{"formula": "CdI3", "sg": "C2", "xc": "GGA-PBEsol", "average distance between I and its 2 nearest neighbours [angstrom]": 2.832}
{"formula": "BrF4I3Rb4", "sg": "Amm2", "xc": "HSE06", "average distance between I and its 2 nearest neighbours [angstrom]": 2.602}
{"formula": "ordered KCaI0.5Br2.5", "sg": "Amm2", "xc": "HSE06", "average distance between I and its 2 nearest neighbours [angstrom]": 3.131}
{"formula": "Fr2Na3I5", "sg": "C2/m", "xc": "GGA-PBEsol", "average distance between I and its 2 nearest neighbours [angstrom]": 3.152}
{"formula": "BrCl2F4IK4", "sg": "Amm2", "xc": "HSE06", "average distance between I and its 2 nearest neighbours [angstrom]": 2.373}